Computed values

According to r2SCAN+rVV10, Rh5VMg2B2 [P4/mbm, tetragonal] has a volume of 12.6 Å3/atom.
According to r2SCAN meta-GGA, Mg7GeSb8F40 [P1] has a ΔH_f of -2.92 eV/atom.
At the r2SCAN meta-GGA level, a Va(O)^{0} center in double perovskite MoZnBa2O6 (remark: unsure) shows a change in net magnetic moment per vacancy of 0.00 μB.
According to r2SCAN meta-GGA, a Va(Cd)^{0} center in ordered Mg0.5Cd0.5Se [Pna21, orthorhombic] (Cd-rich conditions) has a defect formation energy of 4.27 eV.
At the HSE06 hybrid DFT level, olivine-type Mg2SiS4 [Pnma] shows a theoretical band gap E_g of 4.02 eV.
At the r2SCAN meta-GGA level, Al5Co2Hf [I4/mmm, tetragonal] shows a volume of 14.1 Å3/atom.
According to r2SCAN+rVV10, Ruddlesden-Popper ZrBa2O4 [I4/mmm, tetragonal] has an E_b (hydrogenic acceptor) of 68.5 meV, an a_B* of a hydrogen-like acceptor of 3.6 Å and a static relative permittivity ε_r screening a point charge of 31.5.
In experiments on Ti2O3 (β, R-3c), the formation enthalpy is -1520.9 kJ/mol, or -3.1526 eV/atom (298 K). According to r2SCAN+U, Th2S3-type Ti2O3 [Pnma] has a ΔH_f of -3.08 eV/atom.
At the r2SCAN+rVV10 level, the (111) surface of Tm4Zr3O12 [P-1] (remark: 4f levels left out) shows a semilocal electron affinity χ = E_vac − E_C of 2.05 eV and an E_vac − E_VBM (semilocal DFT) of 6.77 eV.
Measurements on BaCl2 (Pnma) find a bulk modulus of 47.2 GPa. According to r2SCAN meta-GGA, orthorhombic barium dichloride [Pnma, orthorhombic] has a bulk modulus B of 33 GPa.
At the r2SCAN+rVV10 level, CdAg2GeTe2Se2 [C2, monoclinic] shows a mass density of 5.86 g/cm3, an energy above the convex hull of competing phases of 32 meV per atom and an E_coh per atom of 3.00 eV/atom.
According to HSE06 hybrid DFT, HfSn15H64 [P1] has a theoretical band gap E_g of 4.68 eV.
According to r2SCAN meta-GGA, Ca3VN3 [Cmcm] has a net magnetization of 0.00 μB per atom.
At the r2SCAN+rVV10 level, HfTeSe [P21/m] shows a ΔH_f of -1.25 eV/atom.
According to DD-r2SCANH, natisite-type lithium titanosilicate has a smallest vertical gap relative to the band gap E_g, both from DD-r2SCANH of 0.34 eV.
According to RPBE, the (10-10) surface of Hf3InN2 [P63/mmc, hexagonal] has an E_ads(H) from RPBE of -0.63 eV.